Computed values

With hybrid DFT (HSE06), we obtain for BaAu₂P₂ [#11] a DOS near EF (about ±0.2 eV) of 0.364 states/eV per atom.
Calculations on Pd₅Mg [#189] (on the lattice of Pd5Zn) with hybrid DFT (HSE06) (remark: doubtful) yield a DOS near EF (about ±0.2 eV) of 0.737 states/eV per atom.